- gas-phase reaction GaMe3(C2H4) → GaMe3 + C2H4: CCSD(T)//PBE0-D3(BJ) (remark: a ligand is only loosely held) enthalpy of bond dissociation at 298 K 22.5 kJ/mol
- the gas-phase protolysis Co(CH2CHCH2)(CO)3 + HCOOH → Co(HCOO)(CO)3 + CH3CHCH2: ωB97M-V//ωB97X-D3(BJ) (remark: this method missed its lab check on activation energies) TS enthalpy relative to isolated reactants (triplet surface, T = 298 K) 62.7 kJ/mol
- β-Si3N4(0001) with surface densities of 6.0 nm⁻² for NH2 and 6.0 nm⁻² for NH, band of the Si-N stretch of NH2 bonded to Hf and Si (mixed with the motion of the slab's own bonds; one mode per cell) at the reacting site after the step N-H* + Hf(NEtMe)4 → N-Hf(NEtMe)3* + HNEtMe, computational cell 1.5 nm² in area: PBEsol (remark: not checked against measurements; the product may have lower forms; rough, from few k-points) sum of the two in-plane components of the infrared intensity per cell 39 km/mol
- oxidation of the Ge–H bond in the Ge cluster model GeH(GeH3)2-H by HOCl in aqueous solution, 3 additional explicit water molecules, 1 M etchant, single-step oxidation: LC-ωPBE-D3(BJ)/SMD//B3LYP-D4 (remark: this method missed its lab check) G(reactant complex) − G(separated reactants) at 25 °C 26.2 kJ/mol, Gibbs energy of the transition state relative to the separated reactants (Ge-O forms, H-O forms, Ge-H breaks and O-Cl breaks, 25 °C) 146.9 kJ/mol, G_rel of the product complex (25 °C, reference: infinitely separated reactants) -304.3 kJ/mol
- Cl_Pd in Pd(100) (site depth 3.9 Å): RPBE on rescaled rev-vdW-DF2 geometries (remark: the same calculation in rev-vdW-DF2 missed its lab check on pure metals) ΔE for host + HCl(g) → host with Cl replacing one Pd + ½ H2(g) + Pd(s) 2.48 eV
- (101) face of alpha-cristobalite SiO2 carrying 4.9 hydroxyls per square nanometre as single silanols, C atom (in C9H17HfN2O3; bonded to 3 H and N; one of 4 alike) of the adsorbed product of the step O-Hf(C5H5)(NMe2)2* + O3 → O-Hf(NMe2)2(C5H5O3)* (earlier: HfCp(NMe2)3 binds at O-H and loses NMe2 as HNMe2), at a coverage of 0.61/nm²: PBEsol ΔSCF on r2SCAN+rVV10 geometries (remark: its lab check passed, but had no case like this; the product may have lower forms) binding energy E_b of the carbon 1s level with respect to the vacuum level of the surface without adsorbates (calibrated to one measured line) 291.01 eV
- one Cu atom on free-standing monolayer 1H-MoTe2 with two Te vacancies, one in each face and as close as they can be, where it lands, in a periodic sheet of 61 atoms: HSE06+rVV10 on r2SCAN+rVV10 geometries highest occupied level relative to vacuum on the atom side -4.99 eV, LUMO energy relative to the vacuum level on the atom's side -3.87 eV
- Sn substituting for one Al atom in the outermost atomic layer of Al-terminated Al3Ta(110): BEEF-vdW on rescaled rev-vdW-DF2 geometries (remark: the same calculation in rev-vdW-DF2 missed its lab check on pure metals) energy change on replacing one aluminum atom with tin (source: solid α-tin, sink: solid aluminum) -0.04 eV, E_seg (vs. equivalent site 5.3 Å deep, negative when this site is preferred) -1.27 eV
- an adlayer of PF3 on Al/Ir-terminated IrAl(110), 1.02 nm² cell: optB88-vdW//rev-vdW-DF2 (remark: not checked against measurements; a forced packing, past saturation) average adsorption energy per adsorbate at a coverage of 6.8 nm⁻² (negative if bound) -0.88 eV, average adsorption energy per adsorbate at a coverage of 7.8 nm⁻² (negative if bound) -0.13 eV
- Al substituting for Ni at the Σ5 (210)[001] symmetric tilt grain boundary in NiAl with the CsCl structure, one antisite atom per 0.73 nm²: RPBE (remark: not checked against measurements) segregation energy at the free surface minus that at the interface per antisite atom (both negative if bound), for the most stable site on either fracture surface -0.84 eV
- AlN (wurtzite), Mg content 8.33% and Si content 8.33% of cation sites, (0001) thin film under -3% biaxial strain, one quasirandom Al40Mg4Si4N48 supercell: r²SCAN (remark: the same calculation in r2SCAN+rVV10 missed its lab check) k_t^2 2.5 %
- gas-phase reaction InEt3 → InEt2 + Et: a collision-limit estimate on CCSD(T)//PBE0-D3(BJ) (remark: not checked against measurements) log10 of an upper bound on the high-pressure rate constant in s⁻¹ at 200 °C -6.7, log10 of an upper bound on the high-pressure rate constant in s⁻¹ at 300 °C -2.0, log10 of an upper bound on the high-pressure rate constant in s⁻¹ at 400 °C 1.3
- pristine (001) facet of monoclinic-phase WO3, ordered monolayer of the carboxylic acid C11H5F17O2 (R-COOH → RCOO* + H*, R = 1H,1H,2H,2H-perfluorodecyl, H* on a surface anion), grafting density 3.69 molecules/nm², 2 per simulation cell: rev-vdW-DF2 (remark: protons moved, so the layer isn't quite the equation's product) number of gauche torsions along the tails, N_g 0 per cell, average number of bonds anchoring the adsorbate to the surface 1 per molecule, mean molecule–substrate oxygen–tungsten bond distance 2.23 Å
- TiO2 (rutile, 12 f.u.) with Sc-for-Ti substitution (×3) and interstitial Sc (×1), most stable configuration found, fully relaxed cell, P1 symmetry: r2SCAN+rVV10 (remark: not checked against measurements; the rutile cell can't hold a distortion that may lower it) average distance from Ti to its bonded neighbors 1.928 Å, shortest nearest-neighbour bond length at Ti sites 1.751 Å, effective coordination number (ECoN) of Ti 5.1, largest Ti displacement magnitude u_max from ideal positions 0.41 Å, average distance from Sc to its bonded neighbors 2.087 Å, shortest nearest-neighbour bond length at Sc sites 1.957 Å
- tetragonal (P42/nmc) HfO2 with Eu on 6.25% of the cation sites and compensating vacancies on 1.56% of the O sites, stress-free, one quasi-random Hf30Eu2O63 cell: r2SCAN+rVV10 (remark: the tetragonal cell is distorted, and is tetragonal only on average) density 10.357 g/cm3
- diamond (carbon), Ru_C, neutral charge state: HSE06 (partly with r2SCAN force constants) + T-matrix and Boltzmann transport (remark: the same calculation in r2SCAN missed its lab check; from a small supercell, whose images affect the defect strongly) lattice thermal conductivity (LTC) with 1 × 10^17 defects/cm^3 at T = 300 K 2580 W/mK, phonon heat conductivity for 1 × 10¹⁸ defects per cubic centimetre at 300 K 2400 W/mK, lattice thermal conductivity at 300 K for a defect concentration of 1 × 10¹⁹ cm⁻³ 1690 W/mK, κ_L at 300 K with 1 × 10²⁰ defects/cm³ 582 W/mK